Calculated properties

Calculations on Si–C bond scission in SiF<sub>3</sub>–CH<sub>3</sub> (low-k SiCOH cluster model) by HF together with H<sub>3</sub>O⁺ in water (explicit solvation by 3 extra waters, 1 molar etchant in preassociated form, associative channel) with LC-ωPBE-D3(BJ)/SMD//B3LYP-D4 (remark: this method missed its lab check) yield a Gibbs energy of the reactant complex relative to the separated reactants (25 °C) of 32.8 kJ/mol, a Gibbs energy of the first transition state relative to the separated reactants (Si-F forms, 25 °C) of 56.4 kJ/mol, a Gibbs energy of the intermediate relative to the separated reactants (adduct, 25 °C) of 50.6 kJ/mol, a Gibbs energy of the second transition state relative to the separated reactants (Si-O forms, Si-C breaks and H transfer, 25 °C) of 155.3 kJ/mol and a Gibbs energy of the product complex relative to the separated reactants (25 °C) of -39.1 kJ/mol.
With ωB97M-V/C-PCM//B3LYP-D4, we obtain for the aqueous oxidation of the Si-Si bond of Si(SiH3)F2-SiH3 (a cluster model of silicon) by peracetic acid with HF (3 further explicit waters, etchant at 1 mol/L, its parts already together, multistep oxidation) (remark: this method missed its lab check) a Gibbs energy of the reactant complex relative to the separated reactants (25 °C) of 21.0 kJ/mol, a Gibbs energy of the first transition state relative to the separated reactants (Si-O forms and H transfer, 25 °C) of 42.3 kJ/mol, a Gibbs energy of the intermediate relative to the separated reactants (adduct, 25 °C) of 46.4 kJ/mol, a Gibbs energy of the second transition state relative to the separated reactants (Si-O forms, Si-Si breaks, O-O breaks and H transfer, 25 °C) of 68.4 kJ/mol and a Gibbs energy of the product complex relative to the separated reactants (25 °C) of -535.3 kJ/mol.
Calculations on the attack of two HF molecules in water that cleaves the Si–Ge bond of SiH<sub>2</sub>(GeH<sub>3</sub>)-GeH<sub>3</sub> (a molecular model of SiGe) (reactants plus 3 explicit H2O, preformed etchant complex conc. 1 M, direct non-adduct route) with ωB97M-V/SMD//B3LYP-D4 (remark: this method missed its lab check) yield a Gibbs energy of the reactant complex relative to the separated reactants (25 °C) of 29.1 kJ/mol, a Gibbs energy of the transition state relative to the separated reactants (Si-F forms, Si-Ge breaks and 5 H transfers, 25 °C) of 106.5 kJ/mol and a Gibbs energy of the product complex relative to the separated reactants (25 °C) of -35.5 kJ/mol.
With r²SCAN-D4/SMD//B3LYP-D4, we obtain for neutral Si–Ge bond hydrolysis in SiH(SiH<sub>3</sub>)<sub>2</sub>–GeH<sub>3</sub> (SiGe cluster model) in water (3 additional explicit water molecules, pure water, direct pathway without an adduct) (remark: this method missed its lab check) a Gibbs energy of the reactant complex relative to the separated reactants (25 °C) of 23.5 kJ/mol, a Gibbs energy of the first transition state relative to the separated reactants (Si-O forms and Si-Ge breaks, 25 °C) of 128.8 kJ/mol, a Gibbs energy of the first intermediate relative to the separated reactants (with the bond broken and a new group on the center, 25 °C) of 130.3 kJ/mol, a Gibbs energy of the second intermediate relative to the separated reactants (with the bond broken and a new group on the center, 25 °C) of 104.4 kJ/mol, a Gibbs energy of the third transition state relative to the separated reactants (2 H transfers, 25 °C) of 94.8 kJ/mol and a Gibbs energy of the product complex relative to the separated reactants (25 °C) of -13.4 kJ/mol.
With ωB97M-V/C-PCM//B3LYP-D4, we obtain for Si–N bond scission by aqueous HF/H<sub>3</sub>PO<sub>4</sub> in the SiN_x model cluster Si(NH<sub>2</sub>)<sub>3</sub>-N(SiH<sub>3</sub>)<sub>2</sub> (explicit solvation by 3 extra waters, 1 molar etchant in preassociated form, associative channel) (remark: this method missed its lab check) a Gibbs energy of the reactant complex relative to the separated reactants (25 °C) of 13.7 kJ/mol, a Gibbs energy of the first transition state relative to the separated reactants (Si-F forms, 25 °C) of 14.5 kJ/mol, a Gibbs energy of the first intermediate relative to the separated reactants (adduct, 25 °C) of -34.0 kJ/mol, a Gibbs energy of the second intermediate relative to the separated reactants (adduct, 25 °C) of -56.4 kJ/mol, a Gibbs energy of the third transition state relative to the separated reactants (Si-O forms and 2 H transfers, 25 °C) of -17.6 kJ/mol and a Gibbs energy of the third intermediate relative to the separated reactants (adduct, 25 °C) of -118.4 kJ/mol.
Calculations on HF<sub>2</sub>⁻ attack on a Si(OH)F<sub>2</sub>-OSiH<sub>3</sub> cluster representing SiO<sub>2</sub> with Si–O bond rupture in aqueous medium (associative pathway, 4 additional explicit waters, etchant concentration 1 mol/L) with ωB97M-V/SMD//B3LYP-D4 (remark: this method missed its lab check) yield a Gibbs energy of the reactant complex relative to the separated reactants (25 °C) of 23.4 kJ/mol, a Gibbs energy of the first transition state relative to the separated reactants (Si-F forms and 2 H transfers, 25 °C) of 25.4 kJ/mol, a Gibbs energy of the first intermediate relative to the separated reactants (adduct, 25 °C) of -6.3 kJ/mol, a Gibbs energy of the second transition state relative to the separated reactants (Si-F forms and H transfer, 25 °C) of 21.3 kJ/mol, a Gibbs energy of the second intermediate relative to the separated reactants (adduct, 25 °C) of 6.5 kJ/mol and a Gibbs energy of the third intermediate relative to the separated reactants (adduct, 25 °C) of -4.0 kJ/mol.
With ωB97M-V/C-PCM//B3LYP-D4, we obtain for aqueous-phase scission of the silicon–oxygen bond in Si(OSiH<sub>3</sub>)F<sub>2</sub>-OSiH<sub>3</sub> (a molecular model for SiO<sub>2</sub>) by NH<sub>3</sub> (associative pathway, 3 additional explicit waters, etchant concentration 1 mol/L) (remark: this method missed its lab check) a Gibbs energy of the reactant complex relative to the separated reactants (25 °C) of 35.5 kJ/mol, a Gibbs energy of the first transition state relative to the separated reactants (Si-N forms, 25 °C) of 56.3 kJ/mol, a Gibbs energy of the first intermediate relative to the separated reactants (adduct, 25 °C) of 19.4 kJ/mol, a Gibbs energy of the second transition state relative to the separated reactants (Si-O forms, 25 °C) of 42.3 kJ/mol, a Gibbs energy of the second intermediate relative to the separated reactants (adduct, 25 °C) of 25.6 kJ/mol and a Gibbs energy of the third transition state relative to the separated reactants (3 H transfers, 25 °C) of 57.7 kJ/mol.
With ωB97M-V/C-PCM//B3LYP-D4, we obtain for the aqueous cleavage of the Si-O bond of Si(OH)2F-OSiH3 (a cluster model of SiO2) by water (helped by NH4⁺) (3 further explicit waters, etchant at 1 mol/L, associative path) (remark: this method missed its lab check) a Gibbs energy of the reactant complex relative to the separated reactants (25 °C) of 18.3 kJ/mol, a Gibbs energy of the first transition state relative to the separated reactants (Si-O forms, 25 °C) of 52.9 kJ/mol, a Gibbs energy of the first intermediate relative to the separated reactants (adduct, 25 °C) of 44.4 kJ/mol, a Gibbs energy of the second intermediate relative to the separated reactants (adduct, 25 °C) of 67.6 kJ/mol, a Gibbs energy of the third intermediate relative to the separated reactants (adduct, 25 °C) of 58.0 kJ/mol and a Gibbs energy of the fourth transition state relative to the separated reactants (Si-O breaks, 25 °C) of 63.4 kJ/mol.
Calculations on the oxidation of the Ge–H bond in the Ge cluster model GeH(GeH<sub>3</sub>)<sub>2</sub>-H by H<sub>2</sub>O<sub>2</sub> in aqueous solution (2 extra explicit waters, c(etchant) = 1 mol/L, oxidation in one step) with ωB97M-V/SMD//B3LYP-D4 (remark: this method missed its lab check) yield a Gibbs energy of the reactant complex relative to the separated reactants (25 °C) of 25.9 kJ/mol and a Gibbs energy of the product complex relative to the separated reactants (25 °C) of -337.6 kJ/mol.
With ωB97M-V/SMD//B3LYP-D4, we obtain for the aqueous oxidation of the Ge-H bond of GeH(GeH3)2-H (a cluster model of germanium) by Br2 (3 further explicit waters, etchant at 1 mol/L) (remark: this method missed its lab check) a Gibbs energy of the reactant complex relative to the separated reactants (25 °C) of 53.9 kJ/mol and a Gibbs energy of the product complex relative to the separated reactants (25 °C) of -200.7 kJ/mol.
With PBE0-D3(BJ)/SMD//B3LYP-D4, we obtain for aqueous-phase scission of the silicon–oxygen bond in Si(OSiH<sub>3</sub>)F<sub>2</sub>-OSiH<sub>3</sub> (a molecular model for SiO<sub>2</sub>) by HF (associative pathway, 2 additional explicit waters, etchant concentration 1 mol/L) (remark: this method missed its lab check) a Gibbs energy of the reactant complex relative to the separated reactants (25 °C) of 29.5 kJ/mol, a Gibbs energy of the first transition state relative to the separated reactants (Si-F forms and H transfer, 25 °C) of 46.3 kJ/mol, a Gibbs energy of the first intermediate relative to the separated reactants (adduct, 25 °C) of 40.3 kJ/mol, a Gibbs energy of the second intermediate relative to the separated reactants (adduct, 25 °C) of 37.8 kJ/mol and a Gibbs energy of the product complex relative to the separated reactants (25 °C) of 46.2 kJ/mol.
Calculations on the oxidation of the Si–Ge bond in the SiGe cluster model Si(GeH<sub>3</sub>)<sub>2</sub>F-GeH<sub>3</sub> by HO<sub>2</sub>⁻ in water (explicit solvation by 3 extra waters, 1 molar etchant, oxidation in more than one elementary step) with ωB97M-V/C-PCM//B3LYP-D4 (remark: this method missed its lab check) yield a Gibbs energy of the reactant complex relative to the separated reactants (25 °C) of 15.4 kJ/mol, a Gibbs energy of the intermediate relative to the separated reactants (adduct, 25 °C) of -41.2 kJ/mol, a Gibbs energy of the second transition state relative to the separated reactants (Ge-O forms, Si-Ge breaks, O-O breaks and H transfer, 25 °C) of -10.9 kJ/mol and a Gibbs energy of the product complex relative to the separated reactants (25 °C) of -458.3 kJ/mol.